## fluorite-type NiSi2
r2SCAN+rVV10//rev-vdW-DF2 in VASP results
ΔEf: -0.4 eV/atom
observed: formation enthalpy -94.2 kJ/mol (298 K)

## Pd2Si (P-62m)
optB88-vdW//rev-vdW-DF2 results
remark: counts from a falsely ferromagnetic state of an element
ΔEf: -0.6 eV/atom
observed: formation enthalpy -240 kJ/mol (298 K)

## monoclinic Ru4Al13 (C2/m, No. 12)
r2SCAN+rVV10//rev-vdW-DF2 results
ΔEf: -0.6 eV/atom

## monoclinic Pt6Si5 (P2_1/m, No. 11)
r2SCAN+rVV10//rev-vdW-DF2 results
ΔEf: -0.7 eV/atom